| formula | space group | system | theory | remark | harmonic mean of the directional hole effective masses [m_0] |
|---|---|---|---|---|---|
| KScTe2 | R-3m | - | MS1 | - | 0.335 |
| C22H10Cl4N2 | P-1 | at 6 GPa | BEEF-vdW | doubtful | 1.734 |